Calculated properties

| compound | symmetry | functional | volume [Å³/atom] |
|---|---|---|---|
| Sc2MgAu | Fm-3m | DFT (PBEsol) | 20.0 |